With LDA, we obtain for a 2D slab of monoclinic RhMnCl6 [C2, no. 5] (2 layers) a highest spin magnetic moment among all atomic sites of 3.548 μB.

With r2SCAN+rVV10, we obtain for monoclinic BiFeSbF8 [Cm, no. 8] a highest spin magnetic moment among all atomic sites of 3.545 μB and a formation energy referenced to the C2/m phases of FeBi2F8 and FeSb2F8 of 10.64 meV/atom.

Calculations on the (100) facet of monoclinic silver nickelate [C2/m, no. 12] (5.2 Å film) with HSE06 yield a highest spin magnetic moment among all atomic sites of 0.896 μB.

Calculations on Ni8Al [I4/mmm] with HISS yield a highest spin magnetic moment among all atomic sites of 0.792 μB.

With r²SCAN, we obtain for the (100) facet of orthorhombic gadolinium chromite (11.0 Å film) (remark: not the ground state) a highest spin magnetic moment among all atomic sites of 6.940 μB.

With PBEsol, we obtain for the (110) surface of NiAlS2 [I-42d] (7.3 Å film) a highest spin magnetic moment among all atomic sites of 0.889 μB.

With PBEsol+U+SOC, we obtain for the (100) facet of tetragonal GdCsTe4 [P4/nbm, no. 125] (6.8 Å film) a highest spin magnetic moment among all atomic sites of 6.875 μB and a magnitude of the largest atomic orbital magnetic moment of 0.002 μB.

With LAK, we obtain for rhombohedral Pb2FeAcO6 [R3, no. 146] a highest spin magnetic moment among all atomic sites of 4.136 μB.

Calculations on the (11-20) surface of SrFeO6I [P312] (5.2 Å film) with HISS (remark: not the ground state) yield a highest spin magnetic moment among all atomic sites of 2.276 μB.

With r2SCAN+D3(BJ)-ATM, we obtain for trigonal VSr3Si2O8 [P-3m1, no. 164] a highest spin magnetic moment among all atomic sites of 2.345 μB.

With r²SCAN, we obtain for the (100) facet of monoclinic BiMnS2Br [C2/m, no. 12] (18.7 Å film) (remark: not the ground state) a highest spin magnetic moment among all atomic sites of 4.553 μB.

Calculations on the (001) facet of tetragonal NbVO4 [I4_1/a, no. 88] (5.1 Å film) with WC yield a highest spin magnetic moment among all atomic sites of 1.761 μB.

With rVV10+SOC, we obtain for CrSeBr [Pmmn] a highest spin magnetic moment among all atomic sites of 2.963 μB and a magnitude of the largest atomic orbital magnetic moment of 0.004 μB.

With HISS, we obtain for the (11-20) surface of TlCrOsO6 [P312] (5.1 Å film) a highest spin magnetic moment among all atomic sites of 0.968 μB.

Calculations on monoclinic MnScF5 [C2/c, no. 15] with TASK yield a highest spin magnetic moment among all atomic sites of 4.704 μB.

Calculations on orthorhombic MnIn2TeO8 [Cmmm, no. 65] with r2SCAN+rVV10 yield a highest spin magnetic moment among all atomic sites of 2.628 μB.